crystal	symmetry	case	method	minimum O-Ta distance [Å]	minimum O-C distance [Å]	separation of the oxygen atom from the closest ideal O-neighboring tantalum lattice site [Å]	O jump distance [Å]
trigonal tantalum hemicarbide (Ta2C)	P-3m1, #164	migration of the oxygen interstitial, highest-energy transition state of (001) in-plane migration, O with 3 Ta and 1 C neighbors	DFT (r2SCAN)	1.92	2.48	1.75	1.88